Zr5Pt3 (space group P63/mcm) (r2SCAN-relaxed structure) was studied in HSE06, where its product of bulk resistivity and electron mean free path for current along a, with constant mean free path equals 39.5 ×10⁻¹⁶ Ω m², its (ρ₀λ)_c, constant mean free path equals 12.2 ×10⁻¹⁶ Ω m² and its resistivity times electron mean free path (same λ for all states, from the directional mean of the conductivity) equals 22.7 ×10⁻¹⁶ Ω m². the gas-phase DEA reaction CF3CO + e⁻ → CF2CO + F⁻ (parent molecule: trifluoroacetyl radical) was studied in B2GP-PLYP-D3(BJ)//ωB97X-D3(BJ) (remark: not checked against measurements), where its reaction threshold energy from thermochemistry at 0 K equals 0.45 eV. Within DLPNO-CCSD(T)/CBS//B3LYP-D4 plus ωB97M-V/SMD solvation, the transformation of HF plus Si(OH)(GeH3)(SiH3)2 into SiF(OH)(SiH3)2 plus GeH4 under aqueous conditions (1 M undissociated species in pure water, implicit solvent only) (remark: checked against only a few measurements; the continuum hydrates HF too weakly) is found to have a ΔG_rxn at 25 °C of -110.6 kJ/mol. the reaction of [Pt(H2O)4]²⁺ with CH2N5⁻ in water to give [Pt(CH3N5)(OH)(H2O)2]⁺ and H2O (ligand, in any protonation state: 5-aminotetrazolate) was studied in LC-ωPBE-D3(BJ)/SMD//B3LYP-D4 with no outer waters (remark: the same calculation in ωB97M-V/SMD missed its lab check; the method's mean absolute error on like measurements is 8.8 log units), where its log₁₀ K_bind (25 °C) equals 23.8. Within transition-state theory on rev-vdW-DF2//r2SCAN+rVV10, the reaction SiH2Cl2(g) → SiH2Cl* + Cl* (dissociative adsorption) at two neighbouring top atoms (bare Si and bare Si) on otherwise hydrogen-covered silicon (111) surface (cell cross-section 1.15 nm² parallel to the surface) (remark: r2SCAN+rVV10 missed its lab check on barriers) is found to have a log10 r (r in s⁻¹ per free site), from the gas phase at 1 Torr and 400 °C of 4.2, a log10 r (r in s⁻¹ per free site), from the gas phase at 1 Torr and 600 °C of 3.6, a log10 r (r in s⁻¹ per free site), from the gas phase at 1 Torr and 800 °C of 3.3 and a log10 r (r in s⁻¹ per free site), from the gas phase at 1 Torr and 1000 °C of 3.1. Within ωB97M-V/SMD//B3LYP-D4 with no outer waters, the aqueous conversion of [Y(HO2)2(OH)(H2O)3] (distorted dodecahedral, singlet, ligand bound by 2 O and 2 OH, protonated at coordinated O ×2) to [Y(HO2)2(OH)(H2O)5] (capped square antiprismatic, singlet, ligand bound by 2 O and 1 OH, protonated at O and coordinated O) (balanced by liquid water; ligand, in any protonation state: peroxide) (remark: not checked against measurements) is found to have a standard Gibbs free energy change at 25 °C of 24.8 kJ/mol. A Ga atom (bonded to 4 O; 3.54 Å from the defect) at an O vacancy (charge 0; the missing O was bonded to 1 In and 2 Ga; nearest metals In at 1.6 Å, Ga at 1.7 Å, Ga at 2.1 Å, Ga at 3.5 Å and Ga at 3.7 Å) in amorphous indium gallium zinc oxide with an atomic ratio of In:Ga:Zn = 1:2:1 was studied in r2SCAN (remark: such values missed their lab check; a learned potential made the glass), where its quadrupole interaction constant C_Q of the ⁷¹Ga nucleus equals 15.8 MHz and its electric-field-gradient (EFG) asymmetry η equals 0.68. The ligand transfer F* + Zn(CH3)2 → CH3* + ZnF(CH3), which hands CH3 to a top Si atom (originally bonded to 3 O and 1 F) on alpha-cristobalite SiO2 (101) surface bearing 4.9 F per square nanometre (simulation cell with a 1.63 nm² cross-section parallel to the surface) was studied in rev-vdW-DF2//r2SCAN+rVV10 (remark: r2SCAN+rVV10 missed its lab check on barriers), where its intrinsic activation energy (relative to the adsorbed reactant) equals 1.28 eV, its E_TS − E_separated reactants equals 1.02 eV, its energy barrier of the back reaction from the adsorbed products equals 1.23 eV and its overall energy barrier, desorption included (largest energy rise from any state to any later state) equals 1.28 eV.